CrMnFeC (space group Pna21), (110) surface by DFT (r2SCAN) -> WF 4.33 eV
iron niobium oxide Fe$_{3}$NbO$_{6}$ (space group #9) by DFT (r2SCAN) -> largest local moment 3.58 Bohr magnetons, magnetization 0.00 T, energy gain of the FM state over the most stable alternative spin configuration -34 meV per magnetic atom
yttrium boride Y$_{7}$B (space group #38) by DFT (r2SCAN) -> volume per atom 29.8 Å^3/atom
Fe2O(PO4) (space group Pnma) by r²SCAN+U -> ΔE$_{f}$ -2.08 eV/atom
Mo-Co-Pt compound MoCoPt$_{2}$ (space group #59) by DFT (r2SCAN) -> total magnetic moment per atom 0.00 Bohr magnetons per atom
Cd-Sn compound CdSn$_{2}$ (space group #166) by HSE06 with spin-orbit coupling -> HSE06 band gap including spin–orbit coupling 0.00 eV, signed inversion gap at the HSE06 level (positive if normal, negative if inverted) 0.08 eV
chromium vanadium telluride CrVTe$_{4}$ (space group #31) by r²SCAN+rVV10 -> calculated density 6.64 g/cm³, energy relative to competing phases 23 meV atom⁻¹, cohesive energy per atom 3.56 eV/atom, DOS(E$_{F}$) 0.19 per eV per atom
CuMgNi2O4 (space group I4/mmm) by r²SCAN+U -> shear modulus of elasticity 95 GPa, tensile modulus 244 GPa
indium titanium fluoride InTiF$_{4}$ (space group #4) by r²SCAN+U -> volume per atom 18.5 Å^3/atom
CoSbO$_{2}$(PO$_{4}$) (space group #2) by r²SCAN+U+rVV10 -> volume per atom 11.2 Å^3/atom
Na-Pd-Zn compound NaPdZn (space group #129) by DFT (r2SCAN) -> calculated density 5.04 g/cm³, energy relative to competing phases 29 meV atom⁻¹, cohesive energy per atom 2.58 eV/atom, DOS(E$_{F}$) 0.29 per eV per atom
vanadium iridium silicide V$_{6}$IrSi (space group #200) by DFT (r2SCAN) -> shear modulus of elasticity 112 GPa, tensile modulus 289 GPa
titanium technetium oxide Ti$_{2}$TcO$_{6}$ (space group #60) by DFT (r2SCAN) -> ΔE$_{f}$ -2.75 eV/atom
GaAlBN$_{3}$ (space group #4) by DFT (r2SCAN) -> ΔE$_{f}$ -1.11 eV/atom
Ga2Si (space group P2/c) by DFT (r2SCAN) -> ΔE$_{f}$ 0.03 eV/atom
BaKr$_{2}$F$_{6}$ (space group #12) by DFT (r2SCAN) -> volume per atom 21.0 Å^3/atom